DFT results

Ti₂RhAl [#139], (001) surface by r²SCAN -> E_surf 2.19 J m-2
O′3-Na₃Ni₂SbO₆ by r²SCAN+U -> largest local moment 1.70 Bohr magnetons, magnetisation μ0M 0.00 T, ferromagnetic stabilization energy relative to the lowest competing magnetic order -2 meV per magnetic atom